Calculations on HfZr2Ti2N5 (Immm) with DFT-PBEsol yield a ΔHf of -1.92 eV/atom. Calculations on Hg2Zn2S3Se (P3m1) with DFT-PBEsol (remark: doubtful) yield a unit-cell parameter c of 13.38 Å. With DFT (r2SCAN), we obtain for triclinic CuF8Na4Pd (P-1) (-1.2% biaxial strain parallel to (001)) a V/N of 12.4 Å³/atom. Calculations on trigonal C2SiTi (P3m1) (+0.75% biaxial strain parallel to (0001)) with PBE+D2 yield a harmonic mean of the directional hole effective masses of 0.391 m_e, an energy relative to the unstrained structure of 1.313 meV per atom and an average in-plane normal stress (+ tensile, − compressive) of 2.604 GPa. Calculations on Ti2WSi2Ge4 (C2) (+2.4% uniaxial strain along [010], other dimensions held) with MACE-MPA-0 (machine-learned potential) yield an energy relative to the unstrained structure of 6.511 meV per atom and a uniaxial stress σ (positive in tension) of 5.468 GPa. With DFT (r2SCAN), we obtain for monoclinic Cu2In2S3Se (C2) a V/N of 22.0 Å³/atom. With PBE+U, we obtain for monoclinic NaO5SiV (C2/c) a ΔHf of -2.63 eV/atom. Calculations on KLaSn2O6 (P4/mmm) (+1.5% uniaxial strain along [001]) with DFT-PBEsol yield an average lateral strain of -0.371 %.